First-principles data

r²SCAN gives the H_{O} defect in wurtzite zinc monoxide [P6_3mc, No. 186] (defect charge of +1) (remark: rough, as an atom is too loosely held to be harmonic) a radial force constant k_r between H and each of its 3 nearest Zn neighbours of -0.4 eV/Å² and a H–Zn stretching force constant for the 4th nearest Zn atom of -0.8 eV/Å².